When BaAl₂ZrSe₆ (I4̄2m, #121) is calculated with LAK (remark: doubtful: it includes the strain energy of another functional's geometry), the heat of formation is -1.01 eV atom⁻¹.
We ran GGA-PBE on Zr3N4 (I-43d) and found that its V/N is 16.1 Å3/atom.